Computed values

[PET-MAD-S 1.6 (machine-learned potential)] Cu₃Pd₂Y₂ in C2/m (remark: without LO-TO splitting): highest-frequency Γ mode without LO–TO splitting = 200 cm-1